The (100) surface of ScPt2In (Fm-3m) (ending in ScIn over 2 Pt and, on the other side, ending in 2 Pt over ScIn) was studied in DFT (r2SCAN), where its mean surface energy equals 1.69 J/m² and its mean tensile surface stress averaged over directions equals 1.9 N/m.

Within DFT (r2SCAN), the (110) surface of Ti3B2 (P4/mbm) (ending in 2 Ti over Ti and, on the other side, ending in Ti over B) is found to have a mean surface energy of 2.87 J/m² and a mean tensile surface stress averaged over directions of 3.3 N/m.

the Ta4AlC3 (0001) surface (P6_3/mmc) (outermost layer Ta, subsurface C and, on the other side, outermost layer Al, subsurface Ta) was studied in DFT (r2SCAN), where its mean surface energy equals 2.38 J/m² and its mean tensile surface stress averaged over directions equals 2.5 N/m.

Within DFT (r2SCAN), the La2Ni4GaSb3 (001) surface (P-4m2) (outermost layer half a plane of La, subsurface Ni and, on the other side, outermost layer half a plane of La, subsurface Sb) is found to have a mean surface energy of 1.44 J/m² and a mean tensile surface stress averaged over directions of 0.6 N/m.